DFT results

At the r²SCAN level, a neutral Cu vacancy in wurtzite-stannite Cu2HgGeS4 (Pmn21) (Cu-rich) shows a formation energy of the unrelaxed defect of 0.72 eV.
At the DD-RSH-CAM level, Tl on Pb's site in Na2PbI4 (Cmmm) shows an ε(+/0) − E$_v$ of 1.19 eV, an E$_c$ − ε(+/0) of 3.21 eV, an ε(0/−) − E$_v$ of 1.47 eV and an E$_c$ − ε(0/−) of 2.92 eV.
At the r²SCAN level, the (001) surface plane of ScMn$_2$Ga$_5$ (I4/mmm, #139) (outermost layer 2 Ga, subsurface Mn) shows a work function Φ of 4.55 eV.
At the r2SCAN with HSE06 band edges level, a Nb-on-W substitution in Cu$_6$SnWSe$_8$ (F-43m, #216) shows a number of singly occupied orbitals in the 0 charge state of 1 and a number of singly occupied orbitals in the -1 charge state of 0.00.
According to r²SCAN, the (100) surface plane of Pr$_3$Mn$_4$Sn$_4$ (Immm, #71) (outermost layer Pr$_3$Mn$_4$Sn$_4$, subsurface Pr$_3$Mn$_4$Sn$_4$) has an E$_{surf}$ of 1.22 J/m².
According to HSE06, the (101) surface plane of Ag$_2$CuPS$_4$ (I-4, #82) (outermost layer a half-occupied layer of Ag, subsurface S, from the bulk band edges) has a CBM depth below vacuum of 3.50 eV.
According to HSE06, the (310) surface plane of Na$_3$SbO$_3$ (I-43m, #217) (outermost layer Na (out of NaO), subsurface Na (out of NaO), O (out of NaO), O (out of NaO), a half-occupied layer of Na$_2$O$_2$, Sb (out of NaSb), Na (out of NaO), O (out of NaO) and Sb, from the bulk band edges) has an ionization energy of 4.59 eV.
At the r2SCAN with HSE06 band edges level, an O-on-F substitution in cesium tetrafluoroantimonate(III) (CsSbF$_4$) (Pbam, #55) (4h site at (0.16, 0.1, 0.5)) shows an ε(0/−) − E$_v$ of 2.67 eV and an E$_c$ − ε(0/−) of 3.17 eV.
At the r2SCAN+rVV10 level, the (001) surface of Bi3AsTe3 (P21/m) (ending in BiAsTe over Bi) shows an outward displacement of the outermost Bi atoms relative to the slab centre of -0.08 Å, an outward displacement of the outermost As atoms relative to the slab centre of -0.01 Å and an outward displacement of the outermost Te atoms relative to the slab centre of 0.55 Å.
At the r2SCAN+rVV10 level, the (10-2) surface plane of C$_4$H$_{14}$F$_2$N$_2$O$_{10}$P$_2$U$_2$ (P-1, #2) (outermost layer OF, subsurface 2 H) shows a computed E$_g$,surf of 2.10 eV.
According to DD-RSH-CAM, a missing O atom in La$_2$ZnPtO$_6$ (P2$_1$/c, #14) (atomic position 4e: 0.35, 0.21, 0.05) (remark: further charges may be stable) has an ε(2+/+) − E$_v$ of 0.87 eV, an E$_c$ − ε(2+/+) of 3.40 eV, an ε(+/0) − E$_v$ of 1.67 eV and an E$_c$ − ε(+/0) of 2.59 eV.
According to r²SCAN, a Si-on-Hf antisite paired with a Ti-on-Hf substitution in zircon-type hafnium silicate has an ε(+/0) − E$_v$ of 0.12 eV, an ε(0/−) − E$_v$ of 3.22 eV, an ε(−/2−) − E$_v$ of 4.60 eV and an ε(2−/3−) − E$_v$ of 5.18 eV.
According to DD-RSH-CAM, C on N's site in SrMg3TiN4 (I41/a) (site 16f at 0.08 0.08 0.69) has an ε(+/0) − E$_v$ of 1.08 eV, an E$_c$ − ε(+/0) of 2.99 eV, an ε(0/−) − E$_v$ of 1.82 eV and an E$_c$ − ε(0/−) of 2.25 eV.
According to HSE06, a Sn-on-Mg antisite in chalcopyrite MgSnAs$_2$ (remark: further charges may be stable) has an ε(2+/+) − E$_v$ of 1.17 eV and an E$_c$ − ε(2+/+) of 0.12 eV.
According to HSE06, the (01-11) surface plane of Ba$_3$SrTa$_2$O$_9$ (P-3m1, #164) (outermost layer Ba, subsurface O, from the bulk band edges) has an ionization energy of 4.78 eV.
At the r2SCAN+U level, the (100) surface plane of SrV(BO$_3$)$_2$ (P-1, #2) (outermost layer a half-occupied layer of O, subsurface B, O, a half-occupied layer of O and SrV, from the bulk band edges) shows an ionization energy of 6.07 eV.
According to HSE06, diffusion of interstitial N in strontium titanate (SrTiO$_3$) (tetragonal, triply positive) (remark: this method missed its lab check) has a hopping barrier within the (0 0 1) plane of 0.53 eV.
According to r²SCAN, the (001) surface plane of LaPdAsO (P4/nmm, #129) (outermost layer As, subsurface 2 Pd) has a work function Φ of 4.49 eV.
According to HSE06, a Li-on-Mg substitution in calcium ferrite-type magnesium aluminate (remark: further charges may be stable) has an ε(0/−) − E$_v$ of 0.62 eV and an E$_c$ − ε(0/−) of 6.51 eV.
At the r2SCAN with HSE06 band edges level, a Si-on-Ga substitution in CuPt-ordered InGaP$_2$ (in the growth limit that most favours this defect) shows an energy of formation for net charge +1 with the electron chemical potential at the VBM of -0.51 eV and an energy of formation for net charge 0 with the electron chemical potential at the VBM of 0.96 eV.
According to r²SCAN, a neutral missing Gd atom in GdTa$_7$O$_{19}$ (P-6c2, #188) (gadolinium chemical potential at its upper limit) has an energy of formation of 13.78 eV.
At the r²SCAN level, the (112) surface plane of YAuAl$_3$ (I4mm, #107) (outermost layer Au, subsurface YAl$_2$ and, on the other side, outermost layer Al, subsurface YAl$_2$) shows a surface energy averaged over both terminations of 1.22 J/m² and a tensile surface stress averaged over both faces and all in-plane directions of 1.5 N/m.
According to r2SCAN+rVV10 with HSE06 band edges, a N-on-Se substitution in monoclinic arsenic triselenide (P2$_1$/c, #14) (4e site at (0.13, 0.62, 0.6), most favorable growth conditions for the defect) (remark: further charges may be stable) has an energy of formation for net charge +1 with the electron chemical potential at the VBM of 2.44 eV and an energy of formation for net charge -1 with the electron chemical potential at the VBM of 3.29 eV.
At the r2SCAN with HSE06 band edges level, a Tb-on-Cd substitution in Cu$_2$CdSiTeSe$_3$ (Cm, #8) (in the growth limit that most favours this defect) shows an energy of formation for net charge +1 with the electron chemical potential at the VBM of 0.58 eV, an energy of formation for net charge 0 with the electron chemical potential at the VBM of 1.94 eV and an energy of formation for net charge -1 with the electron chemical potential at the VBM of 3.87 eV.